{"compound": "rock-salt MgO", "system": "F_O, charge +1", "method": "r²SCAN + T-matrix", "remark": "not checked against measurements; the defect's scattering is probably a little low; a charged defect's resonance can depend on the cell's size", "lowest frequency of resonant phonon scattering, identified from phase shifts, sharp or broad [THz]": 8.1}
{"compound": "gaseous GaCl2(NMe2)", "system": "name: dichloro(dimethylamido)gallium", "method": "binary-encounter-Bethe (BEB) theory on G0W0 levels//ωB97X-D3(BJ)", "remark": "not checked against measurements", "electron kinetic energy at the ionisation cross-section peak (E_peak) [eV]": 74}
{"compound": "otherwise adsorbate-free InP(110) surface", "system": "reaction C2H5* + H* → C2H6(g) (recombinative desorption) at two bonded surface atoms (In-C2H5 and P-H), 1.47 nm² cell", "method": "RPBE//r²SCAN+rVV10", "remark": "r2SCAN+rVV10 missed its lab check on barriers; a higher saddle may lie on the way", "activation energy [eV]": 1.70, "reverse reaction barrier relative to the adsorbed product state [eV]": 2.17}
{"compound": "monoclinic ZrO2", "space_group": "P21/c", "system": "Ir on Zr's site, net spin 1 μB at charge 0 and 0 μB at charge -1", "method": "DFT (r2SCAN)", "remark": "this method missed its lab check", "ε(0/1−) − Ev [eV]": 2.01, "Ec − ε(0/1−) [eV]": 2.14}
{"compound": "amorphous multicomponent oxide with In, Ga and Zn cations in a mole ratio of 3:2:1", "system": "In atom (bonded to 6 O; 2.60 Å from the defect) at interstitial H (charge -1; as a hydroxyl; nearest metals In at 2.6 Å, In at 2.6 Å, Ga at 2.7 Å, In at 2.7 Å and Ga at 3.0 Å)", "method": "LAK on r²SCAN geometries", "remark": "such values missed their lab check, which had only other elements; a learned potential made the glass; it may ionize in a larger cell; metals trap two of the electrons, and in HSE06 such forms are almost never as stable as charge +1", "indium-115 quadrupolar coupling C_Q [MHz]": 196}
{"compound": "Cl diffusion along the coincidence-site-lattice interface between Cu(111) and Ru(0001)", "system": "matched at 13:12 surface cells, rotated by 16.1°, Ru strained by -2.7% and -2.7%", "method": "DFT (r2SCAN)", "remark": "this method missed its lab check; an idealized interface", "segregation energy relative to the most stable site in bulk Cu (negative = favourable) [eV]": -0.52}
{"compound": "aqueous cleavage of the Si-C bond of SiF3-CH2SiH3 (a cluster model of SiC or SiCO) by water (helped by ethylenediamine)", "system": "3 further explicit waters, etchant at 1 mol/L, associative path", "method": "ωB97M-V/C-PCM//B3LYP-D4", "remark": "this method missed its lab check", "ΔG of the product complex vs. separated reactants (25 °C) [kJ/mol]": -116.1}
{"compound": "thermal ALD of Cu on Cu(111) from Cu(hfac)2, then HI, then H2", "system": "doses: 10 Pa for 2 s then 100 Pa for 10 s then 100 Pa for 10 s, with 5 s purges, hfac: hexafluoroacetylacetonate", "method": "a mean-field microkinetic model on r²SCAN+rVV10//rev-vdW-DF2 (worse than guessing on published processes)", "remark": "this model missed its lab check; the precursor already loosens a ligand as it lands; the model has no sink for the precursor's carbon, so any that stays limits growth; the window has gaps", "lowest deposition temperature within the ALD window, scanned from 50 to 400 °C [°C]": 100}
{"compound": "beta-Ga2O3", "system": "Ca_Ga-Fe_Ga pair, charge -1, spin 5/2, on the Ga site with 6 O at a mean 2.00 Å and the Ga site with 6 O at a mean 2.00 Å, about C1 symmetry", "method": "hybrid DFT (HSE06)", "combined contribution of all calcium atoms to the net spin magnetisation [electrons]": 0.00, "combined contribution of all iron atoms to the net spin magnetisation [electrons]": 4.29, "combined contribution of all gallium atoms to the net spin magnetisation [electrons]": 0.04, "combined contribution of all oxygen atoms to the net spin magnetisation [electrons]": 0.67}
{"compound": "non-crystalline Ga-Zn oxide of metal composition Ga:Zn = 2:1", "system": "O atom (bonded to 3 Ga; 3.07 Å from the defect) at an O vacancy (charge +2; the missing O was bonded to 2 Ga and 1 Zn; nearest metals Zn at 2.2 Å, Ga at 2.7 Å, Ga at 3.3 Å, Ga at 3.5 Å and Zn at 3.5 Å)", "method": "DFT (r2SCAN)", "remark": "such values missed their lab check; a learned potential made the glass", "¹⁷O QCC (C_Q) [MHz]": 5.03, "electric field gradient asymmetry parameter": 0.17}
{"compound": "non-crystalline In-Zn oxide of metal composition In:Zn = 1:5", "system": "O atom (neighbours Zn at 1.90 Å (which has 4 O), Zn at 1.96 Å (4 O), Zn at 1.98 Å (3 O), Zn at 2.01 Å (4 O); H at 2.27 Å; 2.27 Å from the defect) at interstitial H (charge -1; as H on metal; nearest metals Zn at 1.6 Å, Zn at 1.7 Å, Zn at 2.4 Å, Zn at 2.5 Å and In at 3.1 Å)", "method": "DFT (r2SCAN)", "remark": "such values missed their lab check; a learned potential made the glass; usually not the lowest form at this charge", "¹⁷O QCC (C_Q) [MHz]": 1.42, "electric field gradient asymmetry parameter": 0.67}
{"compound": "4H-SiC", "system": "Al_Si-B_C pair, 4H polytype, charge +1, spin 1/2, on the hexagonal site of Si and the quasi-cubic site of C, about Cs symmetry, nucleus: C with 3 Si at 1.86 to 1.89 Å and 1 Al at 1.93 Å, 3.38 Å from the atom with the most spin, mean of 2 alike", "method": "hybrid DFT (HSE06)", "remark": "this charge is never the stable one; probably depends on the cell's size", "principal ¹³C hyperfine coupling constant of smallest magnitude [MHz]": -0.83, "intermediate-magnitude principal value of the ¹³C hyperfine tensor [MHz]": -1.10, "principal ¹³C hyperfine coupling constant of largest magnitude [MHz]": 9.07, "core contribution to A_iso(¹³C) [MHz]": -3.84}
{"compound": "addition reaction MoO2(acac)2 + NH3 → Mo(NH2O)(acac)2(OH) in the gas phase", "system": "acac: acetylacetonate", "method": "ωB97X-D3(BJ)", "entropy of the singlet transition state for step 1 of 2 relative to the separated reactants at 298 K and 1 bar [J/(mol K)]": -147.8, "ΔZPVE (TS minus isolated reactants, singlet PES, step 1 of 2) [kJ/mol]": 9.0}
{"compound": "dicobalt hexacarbonyl tert-butylacetylene adsorbed on bare β-Si3N4(0001)", "system": "coverage 0.67 per nm², intact", "method": "r²SCAN+rVV10", "remark": "partly dissociated, with a bond stretched by over 18%; the surface is metastable, as it has a lower form; at best metastable, as a reacted form is lower in r2SCAN+rVV10; a bond of the surface opens", "Bader net charge on the adsorbed molecule or its fragments [e]": -1.08, "adsorption-induced vacuum level shift [eV]": -0.03}
{"compound": "Rh", "space_group": "Fm-3m", "system": "brittle cleavage along a (111) sheet of Cr solutes occupying Rh lattice sites, 4.0 Cr per nm² or 1 per 4 primitive cells of the plane, neutral cell, cut between atomic planes 2.19 Å apart", "method": "PBEsol on rescaled r²SCAN geometries", "remark": "not checked against measurements", "W_sep(with Cr) − W_sep(pure) per Cr atom for rigid cleavage [eV]": 0.34, "rigid-block cohesive strength estimated at the separation of maximum traction in r2SCAN [GPa]": 38.3, "relative change in peak traction compared with the pure crystal, estimated at the r2SCAN peak opening [%]": 1.2}
{"compound": "diamond cubic Si", "system": "Zn_Si-Cr_i pair, charge +1, spin 3/2, about C3v symmetry, nucleus: Si with 4 Si at 2.35 to 2.36 Å, 4.7 Å from the atom with the most spin, mean of 3 alike", "method": "hybrid DFT (HSE06)", "remark": "may be spin-contaminated", "site spin magnetisation (Voronoi-cell integration) [electrons]": 0.002, "l = 0 projected spin population in the atom's PAW sphere [electrons]": 0.001}
{"compound": "SrF2(111)", "system": "reaction Sr(NH2)* + F* + NH3(g) → Sr(NH2)2* + HF(g) at a top Sr atom (originally bonded to 7 F), 1.29 nm² cell", "method": "rev-vdW-DF2//r²SCAN+rVV10", "remark": "not checked against measurements", "ligand-uptake reaction energy [eV]": 1.96}
{"compound": "polar orthorhombic (Pca21) HfO2 with Sc on 6.25% of the cation sites and compensating vacancies on 1.56% of the O sites", "system": "(001) film at 0% biaxial strain, one quasi-random Hf30Sc2O63 cell, lowest unconstrained path found for polarization reversal in 32 formula units", "method": "HSE06 on r²SCAN+rVV10 geometries", "computed band gap Eg (at the transition state) [eV]": 5.3}
{"compound": "amorphous In-Ga-Zn oxide (In:Ga:Zn = 3:1:2)", "system": "In atom (bonded to 5 O; 3.41 Å from the defect) at an O vacancy with one H 2.8 Å away (charge -1; as H on metal; the missing O was bonded to 1 In, 1 Ga and 2 Zn; the metals nearest to the vacant site are Ga at 1.5 Å, In at 1.8 Å, Zn at 2.7 Å, Zn at 2.9 Å and Zn at 3.0 Å)", "method": "DFT (r2SCAN)", "remark": "not checked against measurements; a learned potential made the glass; it may ionize in a larger cell; metals trap two of the electrons, and in HSE06 such forms are almost never as stable as charge +1; without the cell's charged background, about 0.2 eV higher per unit of positive charge; with the core hole its sign may differ", "In 1s binding energy shift without final-state effects, relative to the In average in the defect-free film [eV]": 0.28, "initial-state chemical shift of the In 1s XPS binding energy from the same atom's defect-free value [eV]": -0.08}
{"compound": "a single Bi adatom at a close-packed step of Nb(110)", "method": "r²SCAN+rVV10", "remark": "this method missed its lab check on barriers; the program warned about an electronic state; the slab's magnetism may be an artefact", "upper-terrace diffusion barrier (hopping) [eV]": 0.254, "hopping barrier for interlayer transport down the step, measured from the upper-edge site [eV]": 0.967, "EES (hopping), descent saddle relative to terrace saddle [eV]": 0.769, "step-down diffusion barrier via atomic exchange, relative to the upper-edge site [eV]": 0.691, "EES (exchange), descent saddle relative to terrace saddle [eV]": 0.492}
{"compound": "gas-phase ion-pair formation e⁻ + PdCpH → PdH⁺ + Cp⁻ + e⁻", "method": "r²SCAN-D4//ωB97X-D3(BJ)", "remark": "not checked against measurements", "thermochemical threshold Eth(0 K) [eV]": 9.28}
{"compound": "W_6 cluster on the clean m-WO3(001) surface", "system": "lowest form found, unreacted with the surface", "method": "rev-vdW-DF2", "remark": "the same calculation in r2SCAN+rVV10 missed its lab check; rests on an intact structure that is metastable against reacting with the surface", "energy per atom above the bulk-metal reference [eV]": 2.04, "cluster binding energy per atom with respect to atoms in vacuum (> 0 if bound) [eV]": 6.69, "dissociation energy into adsorbed 3-atom and 3-atom clusters [eV]": 1.10}
{"compound": "2H-AlN", "system": "W_Al, charge 0, spin 3/2, about Cs symmetry, nucleus: Al with 4 N at 1.87 to 1.90 Å, 3.18 Å from the atom with the most spin, mean of 2 alike", "method": "DD-PBE0 on HSE06 geometries", "remark": "the ground state is unsure", "quadrupole coupling constant CQ(²⁷Al) [MHz]": -2.52, "site spin magnetisation (Voronoi-cell integration) [electrons]": 0.015}
{"compound": "interstitial O near the interface of orthorhombic Hf0.5Zr0.5O2(100) on amorphous Al2O3", "system": "4.4 Å into the amorphous Al2O3 from interface 1, bonded to 3 Al at charge 0, bonded to 3 Al at charge -2", "method": "HISS", "remark": "one site in one model; the defect moves or rebonds away from this site; not converged with the cell's size; its depth differs with its charge; the same calculation in HSE06 missed its lab check", "CTL (0/-2) relative to the o-Hf0.5Zr0.5O2 VBM [eV]": 3.19}